Calculated properties

We ran hybrid DFT (HSE06) on rhodochrosite (manganese(II) carbonate) and found that its calculated VBM–CBM gap is 5.38 eV.
When AgAl3S5 (P3m1) is calculated with r2SCANh, the net spin moment is 0.00 μB per atom.
We ran DFT (PBE) on Cr2PtZn (P4/mmm) and found that its ΔHf is -0.17 eV per atom.
When chalcopyrite-type zinc silicon phosphide is calculated with a fit to the RPA's screening (on r2SCAN's bands), the screening parameter is 1.27 Å⁻¹.
We ran hybrid DFT (HSE06) on K2CuTaSe4 (P-42m) and found that its ΔHf is -1.04 eV per atom.
We ran r2SCAN+U on MnF4 (manganese tetrafluoride) (I4/mmm) and found that its net spin moment is 0.00 μB per atom.
When Na2LiBe3As3 (C2) is calculated with r2SCAN+rVV10, the net spin moment is 0.00 μB per atom.
When RuMoF6 (Fm-3m) is calculated with r2SCAN+U, the net spin moment is 0.00 μB per atom.
When Ti4FeB7 (Pmm2) is calculated with DFT (r2SCAN), the volume is 9.2 Å³ per atom.
We ran DFT (PBE) on MgAg5Ga3 (R-3c) and found that its ΔHf is -0.06 eV per atom.
We ran DFT (r2SCAN) on NiAuO2 (P63/mmc) and found that its ΔHf is -0.78 eV per atom.
We ran r2SCAN+rVV10 on Ba4O3(OH)2 (P-3m1) and found that its ΔHf is -2.40 eV per atom.